First-principles data

| compound | system | theory | remark | result |
|---|---|---|---|---|
| a-InGaZnO<sub>4</sub> (cooling rate 270 K/ps) | Zn atom (bonded to 4 O; 3.54 Å from the defect) at an O vacancy holding two H (charge 0; as two H on metals; the missing O was bonded to 1 In, 1 Ga and 2 Zn; nearest metals Ga at 1.8 Å, Zn at 2.0 Å, In at 2.2 Å, Zn at 2.3 Å and In at 3.6 Å) | LAK on r²SCAN geometries | such values missed their lab check; a learned potential made the glass | C_Q (e²qQ/h) of ⁶⁷Zn 25.0 MHz |
| gas-phase negative ion formation via e⁻ + SeOCl → SeO⁻ + Cl | - | ωB97M-V//ωB97X-D3(BJ) | not checked against measurements | thermodynamic threshold (T = 0 K) 0.85 eV |